amorphous In-Ga-O with In:Ga = 1:2, In atom (bonded to 5 O at 2.11 to 2.24 Å), defect-free, quenched sample 7 by HSE06 on r2SCAN geometries (remark: such values missed their lab check, which had only other elements; a learned potential made the glass) => quadrupole coupling constant C_Q of ¹¹⁵In -222 MHz
amorphous In-Ga-Zn oxide (In:Ga:Zn = 4:1:1), In atom (bonded to 5 O; 3.15 Å from the defect) at an O vacancy holding one H (charge -1; as H on metal; the missing O was bonded to 4 In; nearest metals In at 1.8 Å, In at 2.1 Å, In at 2.5 Å, In at 2.5 Å and Ga at 3.4 Å) by LAK on r2SCAN geometries (remark: such values missed their lab check, which had only other elements; a learned potential made the glass; it may ionize in a larger cell; metals trap two of the electrons, and in HSE06 such forms are almost never as stable as charge +1) => quadrupole coupling constant C_Q of ¹¹⁵In 265 MHz